Calculated properties

Cu (Fm-3m), jump of one solute Ta atom into a neighboring Cu vacancy, 2.53 Å jump with fractional vector 0, 0.5, 0.5; PBEsol + a wind-force scattering model (remark: the same calculation in r2SCAN missed its lab check; may depend on the cell's size); electron-wind coefficient K, the wind's effective charge times the resistivity (negative if pushed along the electron flow) (current along the jump): -579 μΩ cm
gas-phase reaction TaMe5 + H2O → TaMe4(OH) + CH4; PBE0-D3(BJ) (remark: not checked against measurements; the barrier from the reactants' complex may be much higher); activation enthalpy at 298 K (one step, from separated reactants): 5.5 kJ/mol; activation entropy at 298 K and 1 bar (one step, from separated reactants): -161 J/(mol K)
diamond cubic Si (Fd-3m), N on Si's site next to interstitial O, charge 0, spin 1/2, about C1 symmetry; PBEsol on HSE06 geometries; net spin on all the N atoms: 0.05 electrons; net spin on all the O atoms: 0.01 electrons; net spin on all the Si atoms: 0.94 electrons
(100)-(2×1) Si0.5Ge0.5 with one H on each dimer atom, etch step (*Ge)2(*SiH)GeH + HCl(g) → (*Ge)2(*SiH)GeCl + H2(g) (HCl replacing H), 1.22 nm² surface cell; transition-state theory on RPBE//r2SCAN+rVV10 (remark: r2SCAN+rVV10 missed its lab check on barriers; one random arrangement of the alloy); log10 of the rate of crossing the barrier in s⁻¹ (from the gas at 1 Torr, per free site, 25 °C): -20.6; log10 of the rate of crossing the barrier in s⁻¹ (from the gas at 1 Torr, per free site, 250 °C): -10.2; log10 of the rate of crossing the barrier in s⁻¹ (from the gas at 1 Torr, per free site, 600 °C): -4.6
MoP (P-6m2), free-standing 0.96 nm diameter [0001] nanowire, 16 atoms per repeat, as Mo8P8; DFT-r2SCAN (remark: magnetic here, unlike the bulk, perhaps spuriously); mean change in bond length on relaxing from the ideal cut: 0.0 %; largest distance between nuclei across the wire: 9.6 Å
Al(N(CH3)2)3Cl* → Al(N(CH3)2)3* + Cl* on the Al/Rh-terminated RhAl(110) surface; r2SCAN+rVV10//rev-vdW-DF2 (remark: the same calculation in rev-vdW-DF2 missed its lab check); activation barrier from the adsorbed reactant: 1.02 eV
reaction Ru(dmbd)* → Ru(CH3C(CH2)C(CH2)CH2)* + H* on Ru/Si-terminated CsCl-type RuSi(110), dmbd: 2,3-dimethylbutadiene; harmonic transition-state theory on rev-vdW-DF2 (remark: this method missed its lab check on barriers; the barrier may be too low, as DFT didn't follow the whole path); log10 of the forward rate constant in s⁻¹ (200 °C): 3.1; log10 of the forward rate constant in s⁻¹ (300 °C): 4.8; log10 of the forward rate constant in s⁻¹ (400 °C): 6.0; log10 of the backward rate constant in s⁻¹ (300 °C, per site at unit coverages): 8.1
substitutional S at the Pt site 1.0 Å below the Si-terminated PtSi(011) surface, indexed with b < a < c, S off-site after relaxation; rev-vdW-DF2 (remark: this method missed its lab check on pure metals); substitution energy (S taken from gaseous H2S minus H2, Pt returned to solid Pt): 0.31 eV; segregation energy (from the like site 4.0 Å deep, negative if this site is favored): -2.45 eV
P substituting for Sc at the Σ11 (113)[1-10] symmetric tilt grain boundary in L12 Al3Sc, 1.81 solute atoms per nm²; LAK + Landauer transport (remark: the same calculation in r2SCAN missed its lab check on pure metals' clean boundaries; the solute changed the boundary's structure; may not be converged); specific resistance added to the clean boundary's: -0.3 fΩ m²; specific resistance: 1.47 fΩ m²; mean electron reflection probability: 45.7 %; Landauer conductance per area: 0.3100 ×10¹⁵ S/m²
Pd5ZnSe (palladium zinc selenide) (P4/mmm), DFT-r2SCAN optimised crystal structure; PBEsol + Boltzmann transport with a constant mean free path (remark: the same calculation in r2SCAN missed its lab check); apparent carrier density from the size of the mean Hall coefficient at 295 K: 1.71 ×10²² cm⁻³; Hall mobility at 295 K per nm of mean free path: 1.16 cm²/(V s)
gaseous AlHEt, name: ethylhydridoaluminium; ωB97X-D3(BJ); Hirshfeld charge on the Al atom: 0.35 e; Hirshfeld charge on the lone H on the central Al: -0.17 e; Hirshfeld charge on the ethyl ligand: -0.18 e; Hirshfeld spin population on the Al atom: 0.79; Hirshfeld spin population on the lone H on the central Al: 0.08; Hirshfeld spin population on the ethyl ligand: 0.13
bare (100) face of TiN vs. amorphous Al2O3 with 7.2 OH per nm², initial uptake of bis(tert-butylimido)bis(dimethylamido)molybdenum after the inhibitor pyridine (100 Pa; a full layer wherever it stays), precursor pressure of 10 Pa; transition-state theory on rev-vdW-DF2//r2SCAN+rVV10 (no better than guessing on published processes) (remark: this method missed its lab check on sticking probabilities; first steps on ideal surfaces, not a film's selectivity; one patch of a glass that a learned potential made; the slab has a lower form; this approach missed its lab check on selectivity; uptake on TiN(100) may be too low); log10 of the uptake rate on TiN(100) over that on Al2O3 (150 °C): -54.7
Ru(0001)-p(2×2)-O (θ = 1/4, hcp sites), Cl atom (bonded to 3 Ru of the surface) of reacted SOCl2 (split into OS (on Ru) and 2 × Cl (on Ru)), coverage 0.99 × 10¹⁴ cm⁻²; r2SCAN ΔSCF on r2SCAN+rVV10 geometries (remark: other products may be lower); core-level Cl 2p3/2 binding energy (from the Fermi level, calibrated to one measured line): 198.40 eV
melt-quenched amorphous InGaZnO4 (quench rate 3 K/ps), O atom (bonded to 2 In and 1 Ga; 2.90 Å from the defect) at interstitial H (charge +1; as a hydroxyl; nearest metals Zn at 2.3 Å, In at 2.7 Å, In at 2.7 Å, In at 2.8 Å and Zn at 3.0 Å); LAK on r2SCAN geometries (remark: such values missed their lab check; a learned potential made the glass); quadrupole coupling C_Q of ¹⁷O: 4.16 MHz
Ir (Fm-3m), free-standing 0.77 nm thick (100) film, 4 atomic layers, with 6.7 H atoms/nm² adsorbed in an ordered layer on the top face, 300 K, current along [011]; DFT-r2SCAN (remark: not checked against measurements); ballistic conductance per width: 16.8 G₀/nm; ballistic conductance per cross-sectional area: 1.69 ×10¹⁵ S/m²; ratio to the bulk's ballistic conductance per area: 0.842; ratio to the bulk's conductivity (at the same constant relaxation time): 0.533; ratio to the clean film's ballistic conductance (along the same crystal direction): 0.760
second transition state for In–O bond cleavage in In(OH)2(H2O)-OIn(OH)2(H2O) (In2O3 cluster model) by H3PO4 in aqueous solution, 3 further explicit waters, etchant at 1 mol/L, a path on which the metal first binds the new group; at this point: H transfer; ωB97M-V/SMD//B3LYP-D4; In-O Wiberg bond order (bond to the leaving group): 0.37; intrinsic atomic orbital charge on the central In: 1.60 e; intrinsic atomic orbital charge on the leaving O: -0.90 e
clean (110) facet of Mo, reaction Si(OH)(OtBu)3 → Si(OtBu)3* + OH* (Si(OH)(OtBu)3 = tris(tert-butoxy)(hydroxy)silane), 1.12 nm² supercell; r2SCAN+rVV10 (remark: crowded by its periodic images); Si-O distance at the transition state (a bond that the reaction breaks): 2.45 Å; lower bound on the transition state's imaginary frequency: 83 cm-1
antipolar Pbca ZrO2 co-doped with 6.25% Y and 6.25% Sc on the cation sublattice and charge-compensated by 3.12% vacancies on the O sublattice, relaxed lattice parameters and positions (zero stress), one Zr28Y2Sc2O62 SQS, no configurational averaging; HSE06 on r2SCAN+rVV10 geometries (remark: not checked against measurements); calculated band gap (counting any defect levels): 5.14 eV
α-cristobalite SiO2(101) slab bearing 4.9 single silanols (≡Si-OH) per square nanometer of surface, band of the bend of OH bonded to two Hf (mixed with the Hf-O stretch of OH bonded to two Hf; the lower in wavenumber of 2 such; one mode per cell) at the reacting site after the step Hf-O-H* + HfCl4 → Hf-O-HfCl3* + HCl (earlier: HfCl4 binds at O-H and loses Cl as HCl, then H2O replaces the grafted group's Cl with OH, releasing HCl (three times)), cell area 1.6 nm²; DFT-PBEsol (remark: such values missed their lab check in r2SCAN+rVV10; the product may have lower forms); harmonic wavenumber: 455 cm-1
Si4O5N2 on (001)-oriented Si, Si dangling bond (backed by three Si, a centre of the Pb family) with added Cl near the interface, 0.9 angstroms inside the silicon from interface 1; HISS (remark: one site in one model; the site was built around H, so may be tight; a lower structure may be missing; not checked against measurements); binding energy (positive if bound) relative to a free Cl atom (charge 0 before and after): 2.19 eV; binding energy (positive if bound) relative to a free Cl atom (Fermi level at the VBM of Si): 2.19 eV; binding energy (positive if bound) relative to a free Cl atom (Fermi level at mid-gap of Si): 2.19 eV; binding energy (positive if bound) relative to a free Cl atom (Fermi level at the CBM of Si): 2.19 eV
gas-phase reaction AsH2(NEtMe) → AsH3 + MeN=CHMe; ωB97M(2)//PBE0-D3(BJ) (remark: not checked against measurements); reaction enthalpy at 298 K: 42.8 kJ/mol
F-loss channel forming TaF⁻ in DEA to gaseous TaF2; CCSD(T)//ωB97X-D3(BJ) (remark: not checked against measurements; a ground state's spin is unsure); thermochemical threshold energy at 0 K: 5.88 eV
SiO2/Si3N4 interface model 2, N atom (bonded to 1 N at 1.55 Å and 3 Si at 1.80 to 1.91 Å; 1.5 Å from the defect's centre; 6.3 Å into the amorphous Si3N4 from the interface) at an N dangling bond (backed by two Si) (charge +1; 5.3 Å into the amorphous Si3N4 from the interface) in a stack; PBEsol ΔSCF on HSE06 geometries (remark: atoms' shifts narrowly missed their lab check; one small model of the interface); core-level N 1s binding-energy shift (relative to the mean line inside the amorphous Si3N4 without the defect): 2.90 eV; initial-state part of the N 1s shift (relative to the mean line inside the amorphous Si3N4 without the defect): 3.23 eV; final-state (screening) part of the N 1s shift (relative to the mean line inside the amorphous Si3N4 without the defect): -0.33 eV
β-Si3N4(0001) without adsorbates, reaction HfCl3* → HfCl2* + Cl* (further dissociation; following HfCl4 → HfCl3* + Cl*; the grafted Hf is bonded to three N of the surface), 1.50 nm² surface cell; transition-state theory on ωB97M-V//r2SCAN+rVV10 (remark: not checked against measurements); log10 of the rate constant of crossing the barrier in s⁻¹ (100 °C): 3.4; log10 of the rate constant of crossing the barrier in s⁻¹ (200 °C): 5.4; log10 of the rate constant of crossing the barrier in s⁻¹ (300 °C): 6.6; log10 of the rate constant of crossing the barrier in s⁻¹ (400 °C): 7.5